DFT results

Compound; Symmetry; Functional; Result
ordered Cs0.25Na0.5Li0.25Cl; Cmcm; r²SCAN+rVV10; "magnitude of the Na quadrupole coupling constant 0.593 MHz; highest NQR transition frequency for Na 0.297 MHz; EFG Vzz (Li) 0.051 ×10²¹ V/m²; Li quadrupolar asymmetry parameter ηQ 0.69; magnitude of the Li quadrupole coupling constant 0.049 MHz; highest NQR transition frequency for Li 0.026 MHz"
Nb2V3Ga; P63/mmc; r²SCAN; "shortest V–V distance 2.38 Å; nearest-neighbour bond length d(V–Ga) 2.61 Å; nearest-neighbour bond length d(Nb–Ga) 2.88 Å"